ZnInGaO4 (indium gallium zinc oxide) (space group R3m, rhombohedral), lithium at the gallium position (LiGa), ordered model, charge -2, no free-carrier scattering, 1e20 defects/cm³ / r²SCAN + T-matrix and Boltzmann transport (remark: this method missed its lab check on dopants that give free carriers; the defect's scattering is probably a little low; the real, disordered material conducts heat much less well) / mean phonon-defect scattering rate from the force-constant change alone (0.5 THz): 0.037 ns⁻¹